Task: estimate the r²SCAN result for GdOsB2 in Pnma.
Answer: volume dependence of the magnetic moment, ∂ln m/∂ln V 0.05 and modulus of hydrostatic compression 209 GPa

Q: What does r²SCAN give for BaSr2Zn2 in P4/mbm?
A: The EFG Vzz (Ba) is 4.44 ×10²¹ V/m², the EFG asymmetry parameter η at the Ba site is 0.00, the Ba NQCC (absolute value) is 25.3 MHz, the highest-frequency Ba NQR line is 12.7 MHz, the EFG Vzz (Sr) is 3.37 ×10²¹ V/m² and the EFG asymmetry parameter η at the Sr site is 0.12.

Task: estimate the HSE06 result for Y2MgVO6 in C2/m.
Answer: calculated band gap 3.01 eV

Task: estimate the r²SCAN result for Li3Mg(CO3)(PO4) in P21.
Answer: volume 10.1 Å³/atom

Q: What does r²SCAN give for K2PuHfS4 in P2/m?
A: The mean Bader charge on potassium atoms is 0.80 e, the mean Bader charge on plutonium atoms is 1.65 e, the mean Bader charge on hafnium atoms is 2.15 e and the mean Bader charge on sulfur atoms is -1.35 e.

Task: estimate the r²SCAN result for Sc3ZrCu4 in P4/mmm.
Answer: volume 17.1 Å³/atom

Task: estimate the r2SCAN+rVV10 result for C15H12BrNO2S in P-1.
Answer: 2p orbital population per C atom (occupied states) 2.7, normalized first moment of the occupied C 2p projected density of states about the VBM -5.21 eV, 1s orbital population per H atom (occupied states) 0.7, normalized first moment of the occupied H 1s projected density of states about the VBM -5.45 eV, 2p orbital population per O atom (occupied states) 4.2 and normalized first moment of the occupied O 2p projected density of states about the VBM -4.46 eV

Task: estimate the r²SCAN result for La5MgAl4 in P4/mmm.
Answer: real part of the dielectric constant at a wavelength of 633 nm -3.8 and imaginary part of the dielectric constant at a wavelength of 633 nm 23

Task: estimate the r²SCAN result for CsRbRuO4 in P21/m.
Answer: distance between the nearest ruthenium and oxygen atoms 1.76 angstrom, distance between the nearest rubidium and oxygen atoms 2.84 angstrom and distance between the nearest cesium and oxygen atoms 3.15 angstrom

Q: What does r²SCAN give for V3WCr2 in P4/mmm?
A: The stiffness coefficient c11 is 313 GPa, the stiffness coefficient c12 is 71.0 GPa, the stiffness coefficient c13 is 94.7 GPa, the stiffness coefficient c33 is 304 GPa, the stiffness coefficient c44 is 47.9 GPa and the stiffness coefficient c66 is 52.2 GPa.

Task: estimate the r²SCAN result for ScPd6Sn2 in C2/m.
Answer: EFG Vzz (Sc) 1.86 ×10²¹ V/m², EFG asymmetry parameter η at the Sc site 0.28, Sc NQCC (absolute value) 9.87 MHz, highest-frequency Sc NQR line 2.10 MHz, EFG Vzz (Sn) -4.31 ×10²¹ V/m² and EFG asymmetry parameter η at the Sn site 0.16

Task: estimate the r2SCAN+rVV10 result for C5H6N4O5 in P21/c.
Answer: 2p orbital population per N atom (occupied states) 2.6 and normalized first moment of the occupied N 2p projected density of states about the VBM -6.78 eV

Task: estimate the HSE06 result for NaCeSn2Br8 in P2/m.
Answer: calculated band gap 3.37 eV

Q: What does r2SCAN+rVV10 give for Rb4Ce3BiS8 in R-3m?
A: The saturation magnetisation μ_0M_s is 0.025 T.

Task: estimate the r²SCAN result for La3Mn2Ge7 in Cmmm.
Answer: mean Bader charge on lanthanum atoms 1.48 e, mean Bader charge on manganese atoms 0.30 e and mean Bader charge on germanium atoms -0.72 e

Task: estimate the r²SCAN result for Y6Zn2S in P21/c.
Answer: N(EF) 0.50 per eV per atom